Calculated properties

PdNiTe4 (space group P2/m), +3% biaxial strain in the (001) plane / PBE+D3(BJ) / density of electronic states g(E) within roughly 0.2 eV on either side of the Fermi level: 0.507 states/eV per atom / total energy per atom referenced to zero strain: 12.85 meV atom⁻¹ / avg. in-plane stress (+ = tension): 2.897 GPa
Co-Cu-Zn-Hg compound CoCuZn4Hg4 (space group No. 35), -1.2% uniaxial strain parallel to [100] / SevenNet-0 (machine-learned potential) / volume: 20.8 A^3/atom